Compound	Symmetry	Case	Theory	Remark	Result
CdBe4Se2Te3	R3m	-	PBEsol	-	hole mass (harmonic mean over directions) 0.309 m_e
BI3	P63/m	at 2 GPa	LDA	doubtful	hole mass (harmonic mean over directions) 0.615 m_e
C8H5ClN4	P-1	-0.5% equibiaxial strain in (001)	r2SCAN	-	hole mass (harmonic mean over directions) 2.010 m_e
titanium dichloride (TiCl2)	Fmm2	-	HSE06+D3	doubtful	hole mass (harmonic mean over directions) 0.658 m_e
BiInSb2O8	I-4	-	r2SCAN	-	hole mass (harmonic mean over directions) 1.959 m_e
FeAc2NaO6	Fm-3m	-	optB88-vdW	not the ground state; doubtful	hole mass (harmonic mean over directions) 2.469 m_e
C2H6Se2	P212121	-	vdW-DF2	-	hole mass (harmonic mean over directions) 2.507 m_e
Sn3Hf2S6Se4	P3m1	-	r2SCAN+D3(BJ)	-	hole mass (harmonic mean over directions) 0.346 m_e
germania (GeO2)	I41/amd	-	LDA	-	hole mass (harmonic mean over directions) 2.419 m_e
C4H4TlI3N2	P-1	uniaxial strain ε = -0.75% along [010]	rVV10	doubtful	hole mass (harmonic mean over directions) 3.188 m_e
Ag2BaSiS3Se	Cmm2	-	mBEEF	-	hole mass (harmonic mean over directions) 0.552 m_e
MgPbSeTe	Pmn21	-	r2SCAN	doubtful	hole mass (harmonic mean over directions) 1.083 m_e
Bi2TeO6	Cmce	-	SG4	-	hole mass (harmonic mean over directions) 2.698 m_e; median energy of the optical transitions 6.478 eV
Ga4CdSe7	C2/c	-	r2SCAN	doubtful	hole mass (harmonic mean over directions) 0.444 m_e
carbon diselenide (CSe2)	P42/mnm	pressurized to 3 GPa	mTASK	doubtful	hole mass (harmonic mean over directions) 0.626 m_e
chloranil (C6Cl4O2)	-	-	HSE06+D3	doubtful	hole mass (harmonic mean over directions) 2.486 m_e
C10H8Cl2F2N2Pt	P-1	at 0.5 GPa	HSE06+D3(BJ)	doubtful	hole mass (harmonic mean over directions) 8.645 m_e
Pb2AgLiTe2F2	P-4m2	-	PBEsol	doubtful	hole mass (harmonic mean over directions) 0.718 m_e
carbon disulfide (CS2)	Pa-3	-	SCAN+rVV10	-	hole mass (harmonic mean over directions) 1.555 m_e
AlCdCuS3	Cm	-	PBEsol	doubtful	hole mass (harmonic mean over directions) 0.450 m_e
ZnRbSeH	R-3m	-	r2SCAN	-	hole mass (harmonic mean over directions) 0.803 m_e
ordered Ga0.5Al0.5N	Cm	+0.75% equibiaxial strain in (100)	r2SCAN	-	hole mass (harmonic mean over directions) 0.571 m_e; energy relative to the unstrained cell 1.680 meV/atom; mean in-plane stress, positive in tension 3.447 GPa
Na3PS4	Pmn21	on the lattice of Na3PSe4	PBEsol	doubtful	hole mass (harmonic mean over directions) 3.068 m_e
HfCu2Te3	Imm2	-	r2SCAN	-	hole mass (harmonic mean over directions) 0.453 m_e